{"formula": "Li₃Fe₂(AsO₄)₃", "sg": "P2₁/c, #14", "xc": "r2SCAN+U shifted to the HSE06 gap", "n (λ = 589 nm, E at 46° to a)": 1.85, "RI at 589 nm (along b)": 1.86, "n(589 nm) at 11° from c": 1.88}
{"formula": "MgNb₄O₁₀", "sg": "P1, #1", "xc": "r2SCAN shifted to the HSE06 gap", "n(589 nm) at 19° from c": 2.52, "n (λ = 589 nm, E at 43° to a)": 2.84, "refractive index for 589 nm light polarised at an angle of 30° to the b-axis": 3.06}
{"formula": "Rb₂YGaCl₆", "sg": "R3̄, #148", "xc": "r2SCAN+rVV10 shifted to the HSE06 gap", "no(589 nm)": 1.81, "c-axis refractive index at 589 nm": 1.78}
{"formula": "Na₆UO₆", "sg": "R3̄, #148", "xc": "r2SCAN shifted to the HSE06 gap", "no(589 nm)": 1.75, "c-axis refractive index at 589 nm": 1.77}
{"formula": "Sr₂TiO₃F₂", "sg": "P4/nmm, #129", "xc": "r2SCAN shifted to the HSE06 gap", "no(589 nm)": 1.85, "c-axis refractive index at 589 nm": 1.84}
{"formula": "(H₃O)UVO₆", "sg": "P2₁/c, #14", "xc": "r2SCAN+rVV10 shifted to the HSE06 gap", "RI at 589 nm (along b)": 2.00, "refractive index at 589 nm nearly normal to the ab plane": 2.02, "n (λ = 589 nm, E at 5° to a)": 2.08}
{"formula": "Cs₃KZn₂Cl₈", "sg": "P3̄m1, #164", "xc": "r2SCAN+rVV10 shifted to the HSE06 gap", "no(589 nm)": 1.63, "c-axis refractive index at 589 nm": 1.66}
{"formula": "FrKNaBi", "sg": "P3̄m1, #164", "xc": "r2SCAN+rVV10 shifted to the HSE06 gap", "no(589 nm)": 2.82, "c-axis refractive index at 589 nm": 3.09}
{"formula": "LiY₃SiS₇", "sg": "P6₃, #173", "xc": "r2SCAN shifted to the HSE06 gap", "no(589 nm)": 2.62, "c-axis refractive index at 589 nm": 2.63}
{"formula": "Rb2C2O4", "sg": "Pbam", "xc": "r2SCAN shifted to the HSE06 gap", "index of refraction for a-polarized light (589 nm)": 1.67, "RI at 589 nm (along b)": 1.61, "c-axis refractive index at 589 nm": 1.47}
{"formula": "Li2Ni3O6", "sg": "P-1", "xc": "r2SCAN+U shifted to the HSE06 gap", "refractive index for 589 nm light polarised at an angle of 32° to the b-axis": 2.65, "n (λ = 589 nm, E at 28° to a)": 3.12, "n(589 nm) at 51° from c": 3.24}
{"formula": "Yb2O2(CN2)", "sg": "P-3m1", "xc": "r2SCAN shifted to the HSE06 gap", "no(589 nm)": 1.81, "c-axis refractive index at 589 nm": 2.11}
{"formula": "C₁₆H₁₂Br₂CuN₂O₂", "sg": "P1̄, #2", "xc": "r2SCAN+rVV10 shifted to the HSE06 gap", "refractive index for 589 nm light polarised at an angle of 44° to the b-axis": 1.60, "n (λ = 589 nm, E at 40° to a)": 2.06, "n(589 nm) at 30° from c": 2.27}
{"formula": "CaSe₂O₆", "sg": "P2₁/c, #14", "xc": "r2SCAN shifted to the HSE06 gap", "RI at 589 nm (along b)": 1.68, "n (λ = 589 nm, E at 15° to a)": 1.75, "n(589 nm) at 21° from c": 1.78}
{"formula": "Ga3AlO6", "sg": "P-1", "xc": "r2SCAN shifted to the HSE06 gap", "refractive index for 589 nm light polarised at an angle of 18° to the b-axis": 1.83, "n(589 nm) at 15° from c": 1.85, "n (λ = 589 nm, E at 42° to a)": 1.85}
{"formula": "ZnScRhO₄", "sg": "Imma, #74", "xc": "r2SCAN shifted to the HSE06 gap", "index of refraction for a-polarized light (589 nm)": 2.32, "RI at 589 nm (along b)": 2.27, "c-axis refractive index at 589 nm": 2.23}